Computed values

| formula | symmetry | case | functional | remark | result |
|---|---|---|---|---|---|
| Mo3Si | Pm-3n | Cl on Si's site | r2SCAN + defect scattering theory | not checked against measurements | Δρ0/c in the dilute limit 7.73 μΩ cm per at.% |
| the gas-phase dissociative electron attachment e⁻ + Mo(CO)2(N2) → Mo(CO)(N2)⁻ + CO | - | - | CCSD(T)//ωB97X-D3(BJ) | not checked against measurements; some of this molecule's thresholds have a large triples correction; a ground state's spin is unsure | 0 K thermochemical limit for the reaction 1.21 eV |
| a-SiO2 (4.1 OH/nm²) | - | reaction O-H* + SiH2(NHtBu)2 → O-SiH(NHtBu)2* + H2 (first ligand exchange), in-plane supercell area of 1.45 nm² | transition-state theory on r2SCAN+rVV10 | this method missed its lab check on barriers; one patch of a glass that a learned potential made | log10 of the rate constant (s⁻¹) for reaction from the adsorbed state at 100 °C -10.1; log10 of the rate constant (s⁻¹) for reaction from the adsorbed state at 200 °C -5.4; log10 of the rate constant (s⁻¹) for reaction from the adsorbed state at 300 °C -2.4; log10 of the rate constant (s⁻¹) for reaction from the adsorbed state at 400 °C -0.2 |
| bare Cu(111) | - | ordered monolayer of the thiol C11H25NS (R-SH → RS* + ½ H2, R = 11-aminoundecyl), 4.55 molecules per nm², 1 per cell | BEEF-vdW on rev-vdW-DF2 geometries | this kind of calculation missed its lab check; without the metal adatoms that real thiolates bind; such changes were mostly too negative | work function shift ΔΦ on coating -1.28 eV |
| amorphous In-Ga-Zn oxide (In:Ga:Zn = 2:1:2) | - | O atom (of a hydroxyl; neighbours Ga at 2.04 Å (which has 5 O), Ga at 2.07 Å (5 O), Zn at 2.13 Å (5 O); H at 0.974 Å; 0.97 Å from the defect) at interstitial H (charge +1; as a hydroxyl; nearest metals Ga at 2.3 Å, Zn at 2.4 Å, Ga at 2.5 Å, Ga at 2.9 Å and In at 3.3 Å) | r2SCAN with a full core hole | such values missed their lab check; a learned potential made the glass; includes a lasting rearrangement of the glass | change in oxygen K-edge X-ray absorption onset energy from that of the same atom without the defect 1.87 eV; shift of the intensity-weighted mean energy of the O K-edge absorption vs. the same atom with the defect absent 1.15 eV |
| the reaction SiFN(CH3)2* → N(CH3)2* + SiF* on Si-terminated NiSi2(111) | - | - | r2SCAN+rVV10//rev-vdW-DF2 | the same calculation in rev-vdW-DF2 missed its lab check | activation energy (Ea) relative to the adsorbed reactant state 0.65 eV |
| Si dangling bond (back-bonded to two Ge and one Si) near the HfO2/SiO2/Si0.75Ge0.25(001) interface with Si0.75Ge0.25 strained to Si | - | 0.6 Å into the Si0.75Ge0.25 from interface 4, the lower (001) face of Si0.75Ge0.25 against SiO2, total charge 0, reaction: Si• + HF → Si-F + H | r2SCAN | one path at one site in one model; a route with other bond changes is lower; the released atom ends up bonded, not free; not checked against measurements | forward barrier height 1.58 eV; activation energy of the reverse reaction 1.69 eV |
| anatase TiO2 | I41/amd, No. 141 | titanium vacancy (VTi), ground-state structure at each charge state q | DD-r2SCAN | a doubtful state; the supercell may bias an open shell's anisotropy; not checked against measurements | slope of the defect formation energy versus biaxial strain in the (001) plane (tensile positive) for charge state 0 -28 meV/%; lowest slope of formation energy vs. tensile strain among defect orientations, uniaxial stress along [100], charge 0 -19 meV/%; rate of change of the formation energy with uniaxial-stress tensile strain along [100], q = 0, highest value over orientations -4 meV/% |